At the PW6B95-D3(BJ)//ωB97X-D3(BJ) level, the gas-phase oxidative addition RhCp + Si2H6 → Rh(SiH3)2Cp (remark: the same calculation in ωB97M-V missed its lab check on transition metals' reaction enthalpies) shows a reaction enthalpy at 298 K of -204.9 kJ/mol.

According to r²SCAN-D4//PBE0-D3(BJ), the gas-phase reaction Ru(iPr-amd)2 + H2O → Ru(OH)(iPr-amd) + HiPr-amd (iPr-amd: N,N'-diisopropylacetamidinato) (remark: not checked against measurements) has a reaction enthalpy at 298 K of 101.3 kJ/mol.

At the r²SCAN-D4//ωB97X-D3(BJ) level, the gas-phase reaction Si(CH3)2(N(CH3)2)2 + Si(OH)(OSiH3)3 → Si(OH)(CH3)2(N(CH3)2) + Si(OSiH3)3(N(CH3)2) (second reactant: a molecular model of a lone silanol; surface modeled: silica) (remark: not checked against measurements) shows a reaction enthalpy at 298 K of -4.9 kJ/mol.

According to ωB97M-V//PBE0-D3(BJ), the gas-phase reaction Zr(OMe)3(OtBu) → Zr(OH)(OMe)3 + Me2C=CH2 (remark: not checked against measurements) has a reaction enthalpy at 298 K of 70.2 kJ/mol, a Gibbs energy of reaction at 298 K and 1 bar of 12 kJ/mol, a Gibbs energy of reaction at 500 K and 1 bar of -29 kJ/mol and a Gibbs energy of reaction at 700 K and 1 bar of -70 kJ/mol.